Simulation summary

PET-MAD-S 1.6 (machine-learned potential) predicts that neutral Ga_Sb (next to 4 In) in monoclinic In4Ga2As3Sb3 (Pm) (24-atom cell, from the pure elements) has a defect formation enthalpy ΔH_f of 1.1 eV. PBEsol gives neutral Vac_Pd (next to 12 Pd) in cubic CaPd7 (Fm-3m) (32-atom cell, Pd-rich) a defect formation enthalpy ΔH_f of 2.2 eV. r2SCAN+rVV10 gives neutral Ga_Mg (next to 8 Au) in monoclinic Mg5Au6Ga (C2/m) (24-atom cell, from the pure elements) (remark: doubtful: it includes the strain energy of another functional's geometry) a defect formation enthalpy ΔH_f of 1.1 eV. PET-OMat-S (machine-learned potential) gives neutral In_i in triclinic In4Ga3Te6Se (P-1) (28-atom cell, from the pure elements) a defect formation enthalpy ΔH_f of 0.5 eV. HSE06 gives neutral Mn_Ca in orthorhombic CaMn2NAs (Cmcm) (30-atom cell, from the pure elements) (remark: doubtful: it includes the strain energy of another functional's geometry) a defect formation enthalpy ΔH_f of 2.5 eV. PBEsol gives neutral Co_Al in cubic Co2AlSi (Fm-3m) (32-atom cell, from the pure elements) a defect formation enthalpy ΔH_f of 1.3 eV. TPSS gives a neutral Ge-on-Si antisite (site 3 of 5) in Sn3Ge4Si5 (Pm) (24-atom cell, from the pure elements) (remark: doubtful: it includes the strain energy of another functional's geometry) a defect formation enthalpy ΔH_f of -0.1 eV. r²SCAN gives a neutral Pt vacancy in SrPtO3 (Cmcm) (30-atom cell, from the pure elements) (remark: doubtful) a defect formation enthalpy ΔH_f of 4.4 eV. MACE-MPA-0 (machine-learned potential) gives neutral N_i in orthorhombic Ti2CrCN2 (Immm) (30-atom cell, from the pure elements) a defect formation enthalpy ΔH_f of 2.8 eV. HSE06 predicts that neutral Vac_Pd (next to 4 Ag and 8 Pd) in tetragonal Pd6AuAg (P4/mmm) (32-atom cell, from the pure elements) (remark: doubtful: it includes the strain energy of another functional's geometry) has a defect formation enthalpy ΔH_f of 1.1 eV. r2SCAN+SOC predicts that a neutral Ba vacancy in BaPd2PSb (I4/mmm) (30-atom cell, from the pure elements) (remark: doubtful: it includes the strain energy of another functional's geometry) has a defect formation enthalpy ΔH_f of 4.5 eV. BEEF-vdW predicts that neutral Ta_Rh in tetragonal TaV5Rh2 (P-4m2) (32-atom cell, from the pure elements) (remark: doubtful: it includes the strain energy of another functional's geometry) has a defect formation enthalpy ΔH_f of 1.6 eV. r2SCAN+D3(BJ) gives neutral Cd_Sn (site 2 of 2) in monoclinic MgCd3Sn2O6 (Pm) (24-atom cell, from the pure elements) a defect formation enthalpy ΔH_f of 1.5 eV. r2SCAN+SOC gives a neutral Cu-on-Pt antisite in Pt2NiCu5 (Pmmm) (32-atom cell, from the pure elements) (remark: doubtful: it includes the strain energy of another functional's geometry) a defect formation enthalpy ΔH_f of 0.5 eV. r2SCAN-L gives neutral Ga_Sb in tetragonal GaB4P4Sb (I-4) (40-atom cell, from the pure elements) (remark: doubtful: it includes the strain energy of another functional's geometry) a defect formation enthalpy ΔH_f of 1.5 eV. r²SCAN gives neutral Se_S (site 5 of 5) in monoclinic Pb5SnS5Se (Pm) (24-atom cell, from the pure elements) a defect formation enthalpy ΔH_f of 0.1 eV. SevenNet-0 (machine-learned potential) predicts that neutral Vac_Ca (next to 2 Au, 6 Ca and 6 Pt) in orthorhombic Ca6Pt5Au (Immm) (24-atom cell, from the pure elements) has a defect formation enthalpy ΔH_f of 1.7 eV. r2SCAN+D3(BJ) predicts that neutral Li_Ca (8-fold site) in monoclinic Li4Ca3Si2N6 (C2/m) (30-atom cell, from the pure elements) (remark: doubtful: it includes the strain energy of another functional's geometry) has a defect formation enthalpy ΔH_f of 2.7 eV. LDA gives neutral H_i in trigonal RbNaPtF6 (P312) (27-atom cell, from the pure elements) (remark: doubtful: it includes the strain energy of another functional's geometry) a defect formation enthalpy ΔH_f of 0.0 eV. PET-OMat-S (machine-learned potential) predicts that neutral Vac_Au in monoclinic Pd6Au2Ag (C2/m) (36-atom cell, from the pure elements) has a defect formation enthalpy ΔH_f of 1.5 eV. MACE-MPA-0 (machine-learned potential) predicts that a neutral S interstitial in Mg3Zn4S2Se5 (R3m) (42-atom cell, from the pure elements) has a defect formation enthalpy ΔH_f of 1.2 eV. r²SCAN predicts that neutral Vac_Sb in hexagonal Zr5RuSb3 (P6_3/mcm) (36-atom cell, from the pure elements) has a defect formation enthalpy ΔH_f of 3.2 eV. HSE06 gives a neutral Ga vacancy (site 2 of 2) in Ga2Al2BAs5 (R3m) (40-atom cell, from the pure elements) (remark: doubtful: it includes the strain energy of another functional's geometry) a defect formation enthalpy ΔH_f of 3.7 eV. HSE06+D3(BJ) gives neutral Vac_P (site 3 of 3) in rhombohedral AsP3 (R3m) (64-atom cell, As-rich) (remark: doubtful: it includes the strain energy of another functional's geometry) a defect formation enthalpy ΔH_f of 1.7 eV.